- non-crystalline Ga-Zn oxide of metal composition Ga:Zn = 5:1, O atom (bonded to 1 Ga and 2 Zn; 3.85 Å from the defect) at an O vacancy holding two H (charge +2; as one H on metal and a hydroxyl; the missing O was bonded to 3 Ga; nearest metals Ga at 1.6 Å, Ga at 2.6 Å, Ga at 3.0 Å, Ga at 3.3 Å and Ga at 3.3 Å): HSE06 on r2SCAN geometries (remark: such values missed their lab check; a learned potential made the glass) ¹⁷O NMR quadrupolar coupling parameter C_Q 5.40 MHz
- non-crystalline In-Ga oxide of metal composition In:Ga = 1:5, O atom (bonded to 3 Ga; 2.69 Å from the defect) at interstitial H (charge -1; as a hydroxyl; nearest metals Ga at 2.2 Å, Ga at 2.3 Å, Ga at 2.3 Å, Ga at 2.6 Å and Ga at 2.7 Å): LAK on r2SCAN geometries (remark: such values missed their lab check; a learned potential made the glass; metals trap two of the electrons, and in HSE06 such forms are almost never as stable as charge +1; includes a lasting rearrangement of the glass) ¹⁷O NMR quadrupolar coupling parameter C_Q 5.65 MHz
- amorphous In-Ga oxide (In:Ga = 1:2), O atom (bonded to 1 In and 2 Ga at 1.83 to 2.16 Å) (the higher in coupling of 2 such), defect-free, quenched sample 6: HSE06 on r2SCAN geometries (remark: such values missed their lab check; a learned potential made the glass) ¹⁷O NMR quadrupolar coupling parameter C_Q 5.72 MHz
- amorphous oxide with a metal composition of In:Ga:Zn = 5:1:3, O atom (bonded to 3 In and 1 Zn; 2.30 Å from the defect) at two interstitial H from a split H2 (charge 0; as one H on metal and a hydroxyl; the metals nearest to either H are Zn at 1.7 Å, Zn at 2.0 Å, In at 2.5 Å, In at 2.6 Å and In at 2.6 Å): r²SCAN (remark: such values missed their lab check; a learned potential made the glass) ¹⁷O NMR quadrupolar coupling parameter C_Q 3.07 MHz, asymmetry parameter of the nuclear quadrupole interaction 0.54
- In$_2$O$_3$ with an amorphous structure, O atom (bonded to 4 In; 3.36 Å from the defect) (the lower in coupling of 2 such) at an O vacancy with one H 2.1 Å away (charge -1; as H on metal; the missing O was bonded to 3 In; the metals nearest to the vacant site are In at 1.6 Å, In at 1.8 Å, In at 2.1 Å, In at 3.6 Å and In at 3.8 Å): r²SCAN (remark: such values missed their lab check; a learned potential made the glass; it may ionize in a larger cell; metals trap two of the electrons, and in HSE06 such forms are almost never as stable as charge +1) ¹⁷O NMR quadrupolar coupling parameter C_Q -1.96 MHz, asymmetry parameter of the nuclear quadrupole interaction 0.44
- amorphous oxide with a metal composition of In:Ga:Zn = 10:1:1, O atom (neighbours In at 2.07 Å (which has 4 O), In at 2.14 Å (5 O), In at 2.17 Å (5 O); 2.42 Å from the defect) at an O vacancy (charge 0; the missing O was bonded to 4 In; nearest metals In at 1.8 Å, In at 2.0 Å, In at 2.4 Å, In at 2.7 Å and In at 3.9 Å): r²SCAN (remark: such values missed their lab check; a learned potential made the glass) ¹⁷O NMR quadrupolar coupling parameter C_Q 5.97 MHz, asymmetry parameter of the nuclear quadrupole interaction 0.60
- amorphous In-Ga-Zn oxide (In:Ga:Zn = 3:1:1), O atom (bonded to 1 In, 1 Ga and 1 Zn; 2.90 Å from the defect) at an O vacancy holding one H (charge +1; as H on metal; the missing O was bonded to 4 In; nearest metals In at 2.1 Å, In at 2.2 Å, In at 2.6 Å, In at 2.6 Å and In at 3.7 Å): LAK on r2SCAN geometries (remark: such values missed their lab check; a learned potential made the glass) ¹⁷O NMR quadrupolar coupling parameter C_Q 4.18 MHz
- non-crystalline In-Zn oxide of metal composition In:Zn = 1:3, O atom (bonded to 1 In and 3 Zn at 1.91 to 2.19 Å), defect-free, quenched sample 6: HSE06 on r2SCAN geometries (remark: such values missed their lab check; a learned potential made the glass) ¹⁷O NMR quadrupolar coupling parameter C_Q 2.22 MHz
- Ga$_2$O$_3$ with an amorphous structure, O atom (bonded to 3 Ga; 3.32 Å from the defect) at interstitial H (charge +1; as a hydroxyl; nearest metals Ga at 2.4 Å, Ga at 2.5 Å, Ga at 2.7 Å, Ga at 3.0 Å and Ga at 3.5 Å): LAK on r2SCAN geometries (remark: such values missed their lab check; a learned potential made the glass; includes a lasting rearrangement of the glass) ¹⁷O NMR quadrupolar coupling parameter C_Q 4.63 MHz
- amorphous oxide with a metal composition of In:Ga:Zn = 2:1:2, O atom (bonded to 1 In and 2 Zn; 2.89 Å from the defect) at an O vacancy holding one H (charge +1; as H on metal; the missing O was bonded to 2 In and 1 Zn; nearest metals In at 2.1 Å, Zn at 2.5 Å, Zn at 2.6 Å, In at 2.7 Å and Zn at 3.2 Å): HSE06 on r2SCAN geometries (remark: such values missed their lab check; a learned potential made the glass) ¹⁷O NMR quadrupolar coupling parameter C_Q 5.50 MHz
- amorphous In-Ga-Zn oxide (In:Ga:Zn = 3:1:2), O atom (bonded to 1 In and 2 Ga; 3.04 Å from the defect) at two interstitial H from a split H2 (charge 0; as one H on metal and a hydroxyl; the metals nearest to either H are Zn at 1.6 Å, Zn at 1.9 Å, Ga at 2.3 Å, Zn at 2.5 Å and In at 2.7 Å): LAK on r2SCAN geometries (remark: such values missed their lab check; a learned potential made the glass; includes a lasting rearrangement of the glass) ¹⁷O NMR quadrupolar coupling parameter C_Q 4.59 MHz
- amorphous oxide with a metal composition of In:Ga:Zn = 2:1:3, O atom (bonded to 1 Ga and 3 Zn at 1.94 to 2.24 Å), defect-free, quenched sample 5: r²SCAN (remark: such values missed their lab check; a learned potential made the glass) ¹⁷O NMR quadrupolar coupling parameter C_Q 2.73 MHz, asymmetry parameter of the nuclear quadrupole interaction 0.07
- non-crystalline In-Zn oxide of metal composition In:Zn = 1:1, O atom (bonded to 2 In and 2 Zn at 1.89 to 2.58 Å), defect-free, quenched sample 7: HSE06 on r2SCAN geometries (remark: such values missed their lab check; a learned potential made the glass; the sign means little, as η is near 1) ¹⁷O NMR quadrupolar coupling parameter C_Q -2.33 MHz
- non-crystalline In-Ga oxide of metal composition In:Ga = 3:1, O atom (bonded to 4 In; 3.48 Å from the defect) at interstitial H (charge +1; as a hydroxyl; nearest metals Ga at 2.2 Å, In at 2.6 Å, In at 3.0 Å, Ga at 3.1 Å and In at 3.2 Å): r²SCAN (remark: such values missed their lab check; a learned potential made the glass) ¹⁷O NMR quadrupolar coupling parameter C_Q -2.01 MHz, asymmetry parameter of the nuclear quadrupole interaction 0.78
- amorphous oxide with a metal composition of In:Ga:Zn = 1:4:1, O atom (bonded to 3 Ga; 2.23 Å from the defect) at interstitial H (charge +1; as a hydroxyl; nearest metals Ga at 2.4 Å, Ga at 2.4 Å, Zn at 2.4 Å, Ga at 2.8 Å and Zn at 3.1 Å): LAK on r2SCAN geometries (remark: such values missed their lab check; a learned potential made the glass; the sign means little, as η is near 1) ¹⁷O NMR quadrupolar coupling parameter C_Q -3.65 MHz
- amorphous oxide with a metal composition of In:Ga:Zn = 1:1:2, O atom (bonded to 4 In; 3.26 Å from the defect) at interstitial H (charge +1; as a hydroxyl; nearest metals In at 2.7 Å, In at 2.8 Å, Zn at 2.9 Å, Zn at 2.9 Å and Ga at 3.1 Å): LAK on r2SCAN geometries (remark: such values missed their lab check; a learned potential made the glass) ¹⁷O NMR quadrupolar coupling parameter C_Q -3.35 MHz